compound, case, method, remark, result
a-InGaZnO (In:Ga:Zn = 1:1:4), "O atom (bonded to 1 Ga and 2 Zn; 3.74 Å from the defect) at interstitial H (charge +1; as a hydroxyl; nearest metals Ga at 2.5 Å, Zn at 2.5 Å, Zn at 2.6 Å, Zn at 2.7 Å and In at 2.8 Å)", r2SCAN meta-GGA, "not checked against measurements; a learned potential made the glass; without the cell's charged background, about 0.2 eV higher per unit of positive charge; with the core hole its sign may differ", "initial-state O 1s core-level binding energy shift relative to the O average in the defect-free film -0.12 eV; O 1s BE shift (initial state only, same atom, defective minus pristine) 0.01 eV"
Br/Cu(111) at a coverage of 1.5 atoms/nm², "recoil ejection of CuBr from the surface, kick along the outward normal to the group CuBr as a whole with ligands that it shared with its neighbours, which has 9 Cu-Cu and 2 Br-Cu bonds to the surface and whose Cu lies 2.02 Å below the highest atom, 0.66 nm² cell at 0 K", RPBE on r2SCAN geometries, the same calculation in r2SCAN missed its lab check on differences between elements' cohesive energies, "unrelaxed binding energy of CuBr (cost of removal as a neutral unit, all atoms fixed) 3.29 eV"